Computed values

adsorbate-free W (110) facet, surface W atom (bonded to 10 W, and to Ga of the adsorbate; level with the adsorbate-free surface's top heavy atom; one of 3 alike) beside the adsorbed product of the step GaMe3 → GaMe2* + Me*, surface concentration Γ = 0.88 nm⁻² | RPBE ΔSCF on r²SCAN+rVV10 geometries (remark: its lab check passed, but had no case like this; the product may have lower forms) | core-level W 4f7/2 binding energy (from the Fermi level, calibrated to one measured line): 31.15 eV | core-level W 4f7/2 binding-energy shift (relative to the substrate's own line): -0.24 eV
amorphous HfO2 between W(110) electrodes with 6.2 more O per nm², W atom (bonded to 3 O at 2.06 to 2.26 Å and 5 W at 2.69 to 3.20 Å; bonded to the added O; in the electrode's outer plane) at interstitial O (1.4 Å outside the electrode's outer plane) in a stack | r²SCAN ΔSCF (remark: atoms' shifts narrowly missed their lab check; one small model of the interface; the stack has a lower, rebuilt form) | core-level W 4f7/2 binding energy (from the Fermi level, calibrated to one measured line): 31.74 eV | core-level W 4f binding-energy shift (relative to the mean line inside the electrode without the defect): 0.66 eV
amorphous Al2O3 film between (110)-oriented tungsten electrodes, W atom (bonded to 2 O at 2.08 to 2.33 Å and 6 W at 2.68 to 3.22 Å; in the electrode's outer plane) in a stack | LAK ΔSCF on r²SCAN geometries (remark: atoms' shifts narrowly missed their lab check; one small model of the interface; the stack has a lower, rebuilt form) | core-level W 4f7/2 binding energy (from the Fermi level, calibrated to one measured line): 31.59 eV | core-level W 4f binding-energy shift (relative to the mean line inside the electrode): 0.42 eV
bare Pnma-NiSi(010) (shortest cell edge along b), W atom (bonded to 4 N, and to Ni of the surface) of intact adsorbed W(NtBu)2(NMe2)2, surface concentration Γ = 0.44 nm⁻² | r²SCAN ΔSCF on r²SCAN+rVV10 geometries (remark: its lab check passed, but had no case like this; the thin slab distorts; the surface is metastable, as it has a lower form; partly dissociated, with a bond stretched by over 18%; its calibration, in a metal, may not carry over; less sure for a transition metal in a compound) | core-level W 4f7/2 binding energy (from the Fermi level, calibrated to one measured line): 32.49 eV
α-cristobalite SiO2(101) with 4.9 single silanols per nm², W atom (in F4HO2W; bonded to 4 F and O, and to O of the surface) of the adsorbed product of the step O-WF5* + H2O2 → O-WF4(OOH)* + HF (earlier: WF6 binds at O-H and loses F as HF), coverage 0.61 per nm² | PBEsol ΔSCF on r²SCAN+rVV10 geometries (remark: its lab check passed, but had no case like this; its calibration, in a metal, may not carry over; the product may have lower forms; less sure, as electrons probably drifted into a level that the hole pulls down; functionals disagree widely; less sure for a transition metal in a compound) | core-level W 4f7/2 binding energy (from the vacuum level of the adsorbate-free surface, calibrated to one measured line): 42.25 eV
adsorbate-free Cu (111) facet, W atom (in Cl3W; bonded to 3 Cl, and to 4 Cu of the surface) of the adsorbed product of the step WCl4* → WCl3* + Cl* (earlier: WCl5 dissociates at its bond to Cl), surface concentration Γ = 1.14 nm⁻² | r²SCAN ΔSCF on r²SCAN+rVV10 geometries (remark: its lab check passed, but had no case like this; its calibration, in a metal, may not carry over; the product may have lower forms; about the mean of a spin-split line; less sure for a transition metal in a compound) | core-level W 4f7/2 binding energy (from the Fermi level, calibrated to one measured line): 32.08 eV
amorphous SiO2 between W(110) electrodes with 1.8 more O per nm², W atom (bonded to 2 O at 2.10 to 2.18 Å and 8 W at 2.66 to 3.21 Å; bonded to the added O; in the electrode's outer plane) at interstitial O (1.2 Å outside the electrode's outer plane) in a stack | PBEsol ΔSCF on r²SCAN geometries (remark: atoms' shifts narrowly missed their lab check; one small model of the interface; the stack has a lower, rebuilt form) | core-level W 4f7/2 binding energy (from the Fermi level, calibrated to one measured line): 31.47 eV | core-level W 4f binding-energy shift (relative to the mean line inside the electrode without the defect): 0.31 eV | initial-state part of the W 4f shift (relative to the mean line inside the electrode without the defect): 0.49 eV | final-state (screening) part of the W 4f shift (relative to the mean line inside the electrode without the defect): -0.18 eV
bare (001) surface of C54-TiSi2, W atom (bonded to 4 N, and to 2 Si of the surface) of intact adsorbed W(NtBu)2(NMe2)2, surface concentration Γ = 0.64 nm⁻² | RPBE ΔSCF on r²SCAN+rVV10 geometries (remark: its lab check passed, but had no case like this; the thin slab distorts; the surface is metastable, as it has a lower form; partly dissociated, with a bond stretched by over 18%; its calibration, in a metal, may not carry over; a bond of the surface opens; less sure for a transition metal in a compound) | core-level W 4f7/2 binding energy (from the Fermi level, calibrated to one measured line): 31.98 eV
bare (10-10) face of GaN, W atom (in F5W; bonded to 5 F, and to N of the surface) of the adsorbed product of the step WF6 → WF5* + F*, surface concentration Γ = 1.01 nm⁻² | PBEsol ΔSCF on r²SCAN+rVV10 geometries (remark: its lab check passed, but had no case like this; its calibration, in a metal, may not carry over; the product may have lower forms; less sure, as electrons probably drifted into a level that the hole pulls down; functionals disagree widely; less sure for a transition metal in a compound) | core-level W 4f7/2 binding energy (from the vacuum level of the adsorbate-free surface, calibrated to one measured line): 40.79 eV
clean α-Al2O3(0001) surface, W atom (in F4W; bonded to 4 F, and to 3 O of the surface) of the adsorbed product of the step WF5* → WF4* + F* (earlier: WF6 dissociates at its bond to F), surface concentration Γ = 0.73 nm⁻² | r²SCAN ΔSCF on r²SCAN+rVV10 geometries (remark: its lab check passed, but had no case like this; its calibration, in a metal, may not carry over; the product may have lower forms; less sure, as electrons probably drifted into a level that the hole pulls down; functionals disagree widely; less sure for a transition metal in a compound) | core-level W 4f7/2 binding energy (from the vacuum level of the adsorbate-free surface, calibrated to one measured line): 42.03 eV